DFT results

With PBEsol ΔSCF on r2SCAN geometries, we obtain for Be on Ga's site next to a vacancy of As in zinc-blende GaAs [F-43m] (charge +2, atom: Be with 3 As at 2.21 Å, part of the defect) (remark: such values missed their lab check, which had only other elements; one k-point can split like atoms by about 0.3 eV; less sure, as charge may have moved towards the hole) a ΔE_B(Be 1s) relative to Be_Ga (q = -1) of 1.07 eV.